Computed values

When SrSn4As5 (R-3m) is calculated with r²SCAN, the V/N is 25 Å3/atom.
When monoclinic Ag2Mo2O7 (gap: HSE06, wavelength: 589, thickness: 500) is calculated with r2SCAN with spin-orbit coupling, by independent particles and with the shift to HSE06's gap, where absorption reaches 1 per μm, the photon energy at which the absorption coefficient reaches 1 μm⁻¹ with spin-orbit coupling is 3.18 eV.
When NaLaZrO4 (Pnma) is calculated with r²SCAN, the ion-clamped dielectric constant is 4.03, the frequency of the lowest-lying optic mode at the zone centre is 82 1/cm, the maximum zone-center phonon frequency with LO-TO splitting is 640 1/cm, the frequency of the softest polar mode is 87 1/cm and the Δn(0) is 1.26.
We ran HSE06 on BaLaAgCl6 (P3) and found that its computed bandgap energy is 5.2 eV.
When La2CBr (P63/mmc) is calculated with r²SCAN, the density ρ is 6.10 g/cm^3, the formation energy ΔEcp relative to the most competing phases is -21 meV atom⁻¹, the cohesive energy is 5.31 eV/atom and the Fermi-level density of states is 0.46 per eV per atom.
We ran PBEsol, quasi-harmonic to first order on FeSi-type ZrSb and found that its PBEsol mean coefficient of linear thermal expansion (CLTE) between 300 and 1000 K is 9.2 ppm/°C, its mean linear thermal expansivity at 300 K calculated with the PBEsol functional is 8.8 ppm/°C and its thermodynamic Gruneisen parameter γth from PBEsol at T = 300 K is 1.66.
We ran r²SCAN on RaHfN2 (P4/nmm) and found that its density ρ is 9.58 g/cm^3, its formation energy ΔEcp relative to the most competing phases is -124 meV atom⁻¹ and its cohesive energy is 5.81 eV/atom.
We ran r²SCAN on Li2CuP2 (I-4m2) and found that its E_form is -0.5 eV/atom.
When KCu2NbS4 (Ama2) is calculated with r2SCAN+rVV10, the density ρ is 3.53 g/cm^3, the formation energy ΔEcp relative to the most competing phases is -10 meV atom⁻¹ and the cohesive energy is 4.51 eV/atom.
When Pb3Ti2O7 (Imm2) is calculated with r2SCAN+rVV10, the V/N is 14 Å3/atom.
When rhombohedral KNbO3 (R3m) is calculated with HSE06, the computed bandgap energy is 3.9 eV.
We ran r2SCAN+rVV10 on Lu4NH4 (P3m1) and found that its width of the hyperbolic energy window is 0.11 eV, its metric chroma (C*) is 9, its L* is 62, its a* (CIE 1976 L*a*b*) is 7, its CIELAB b* is 6 and its lowest plasma energy Ep over electric-field directions is 0.92 eV.
We ran r²SCAN on K2ZrO3 (C2/m) and found that its electron band mass is 1.14 m_0.
We ran r2SCAN+U on Mn2FeSbO6 (R-3) and found that its E_form is -1.8 eV/atom.
When Ba2Rh3Ir (R-3m) is calculated with r²SCAN, the E_form is -0.2 eV/atom.
When Sc3Be4B4 (I4/mmm) is calculated with GGA-PBEsol, the V/N is 10 Å3/atom.